* ordered Hf1.5Zr0.5Mn (P4/mmm, no. 123): r2SCAN Hf 5d contribution to N(EF) in states per eV per Hf atom 0.80, Zr 4d contribution to N(EF) in states per eV per Zr atom 0.71, Mn 3d contribution to N(EF) in states per eV per Mn atom 0.47